At the BLYP level, ordered Ba0.5Sr0.25Ca0.25TiO3 (space group I4/mmm) (remark: doubtful: the cell and its end members may not have kept one structure) shows an energy relative to the composition-weighted average of BaSrTi2O6 and BaCaTi2O6 in their P4/mmm forms of 1.071 meV/atom.